Computed values

Y3Pt2Si4 in C2/m by DFT (r2SCAN) => C46 -5.1 GPa
C$_{18}$H$_{30}$N$_4$O$_8$S$_2$ in P-1 by hybrid DFT (HSE06) => computed bandgap energy 4.2 eV
spinel Ga$_2$MgO$_4$ in Fd-3m by DFT (r2SCAN) => oxygen electric field gradient (EFG) asymmetry parameter 0.00, absolute value of the nuclear quadrupole coupling constant of oxygen 1.08 MHz, highest NQR transition frequency for O 0.324 MHz
MoTi$_5$ in P-1 by DFT (r2SCAN) => ΔH$_f$ 0.0 eV/atom
Au$_4$CuSc$_5$ in P4/mmm by DFT (r2SCAN) => C11 152 GPa, C12 89.3 GPa, C13 92.6 GPa, C33 152 GPa, C44 55.0 GPa, C66 54.5 GPa
SnAl$_2$BaS$_6$ in C2/c by r²SCAN+rVV10 => C46 10.2 GPa
Pd$_4$Ca$_2$Si$_3$ in Cmce by DFT (r2SCAN) => reflectance at 450 nm 46 %, reflectance at 550 nm 58 %, reflectance at 633 nm 59 %, reflectance at 650 nm 59 %
Sr5Cr3O12Cl in P63 by r²SCAN+U => mean atoms-in-molecules (AIM) basin volume for Sr 16.9 Å3, mean atoms-in-molecules (AIM) basin volume for Cr 7.7 Å3, mean atoms-in-molecules (AIM) basin volume for Cl 28.7 Å3, mean atoms-in-molecules (AIM) basin volume for O 15.7 Å3
Rh$_2$CoScB in P4/mmm by DFT (r2SCAN) => resistivity × MFP, worst axis 33.9 ×10⁻¹⁶ Ω m², spin polarisation of the current -68 %
TiIn$_2$CaO$_6$ in R3 by DFT (r2SCAN) => electron effective mass in the ab plane 0.47 m0, electron effective mass along [001] 0.54 m0
Ba$_2$Nb$_6$O$_{21}$Te$_2$ in C2/m by DFT (r2SCAN) => ⟨q$_{Bader}$⟩(Ba) 1.69 e, ⟨q$_{Bader}$⟩(Nb) 2.90 e, ⟨q$_{Bader}$⟩(Te) 2.35 e, ⟨q$_{Bader}$⟩(O) -1.21 e
IrSrSiN in P4/nmm by DFT (r2SCAN) => mean atoms-in-molecules (AIM) basin volume for Sr 17.8 Å3, mean atoms-in-molecules (AIM) basin volume for Ir 23.2 Å3, mean atoms-in-molecules (AIM) basin volume for Si 6.5 Å3, mean atoms-in-molecules (AIM) basin volume for N 20.2 Å3
Ni5Zn2AlB2 in P4/mbm by DFT (r2SCAN) => absolute value of the nuclear quadrupole coupling constant of aluminum 0.257 MHz, highest NQR transition frequency for Al 0.077 MHz, boron electric field gradient (V$_{zz}$) -0.64 ×10²¹ V/m², boron electric field gradient (EFG) asymmetry parameter 0.59, absolute value of the nuclear quadrupole coupling constant of boron 0.627 MHz, highest NQR transition frequency for B 0.332 MHz
SnGaPtCa in Cmc2$_1$ by DFT (r2SCAN) => modulus of rigidity 41.6 GPa, elastic modulus (E) 105 GPa, negative ratio of transverse to axial strain 0.26, ρ$_{calc}$ 8.46 g/cc, bulk modulus −V(∂P/∂V) 69.5 GPa, universal anisotropy factor A$_U$ 0.90
IrZr$_3$ in Cmcm by DFT (r2SCAN) => imaginary part of the dielectric constant due to interband transitions at 3 eV 15, imaginary part of the dielectric constant due to interband transitions at 5 eV 11
K5CdF8 in I-4 by DFT (r2SCAN) => 3p-projected electron count per K site in the occupied bands 6.0, centre of gravity of the occupied K 3p states with respect to the Fermi energy -9.92 eV, 4d-projected electron count per Cd site in the occupied bands 10, centre of gravity of the occupied Cd 4d states with respect to the Fermi energy -4.79 eV, 2p-projected electron count per F site in the occupied bands 5.7, centre of gravity of the occupied F 2p states with respect to the Fermi energy -1.10 eV